Ti2SiC MAX phase, interstitial He (He_i) | r2SCAN | effective volume of one added helium atom 8.4 Å3 | total magnetic moment of the cell with one extra He atom relative to the pristine cell 0.00 μB
Pt5Cu3 (R-3m), interstitial He | r2SCAN | effective volume of one added helium atom 6.6 Å3 | total magnetic moment of the cell with one extra He atom relative to the pristine cell 0.00 μB
Ta3SiC2 (P63/mmc), interstitial He | r2SCAN | effective volume of one added helium atom 6.6 Å3 | total magnetic moment of the cell with one extra He atom relative to the pristine cell 0.00 μB